Simulation summary

[rev-vdW-DF2] (101)-oriented alpha-cristobalite SiO2 with 4.9 Q3 Si-OH surface sites per nm², band of the O-H stretch of weakly hydrogen-bonded OH bonded to Si (2 modes per cell) at the reacting site before the step O-MoCl4* + BEt3 → O-MoEtCl3* + BEt2Cl (earlier: MoCl5 binds at O-H and loses Cl as HCl), 1.6 nm² supercell (remark: such values missed their lab check in r2SCAN+rVV10): ω_harm (intensity-weighted mean) = 3530 cm^-1